DFT results

Formula  Symmetry  Theory  Result
orthorhombic ReO$_3$Br  Pmn2$_1$, no. 31  r2SCAN+rVV10  formation energy -1.28 eV per atom
trigonal Hf$_2$O (hafnium oxide)  P$\bar{3}$m1, no. 164  DFT-r2SCAN  calculated band gap 0.00 eV